First-principles data

Crystal & System & Functional & Remark & Electron potential energy step due to the dopant, SiO₂ side minus Si side [eV] \\
\hline
La_Si at the SiO₂/Si(001) interface, interface model with a dimer & 0.42×10¹⁴ per cm² & DFT (r2SCAN) & includes band bending; an idealized interface; this method failed its lab check & -0.22 \\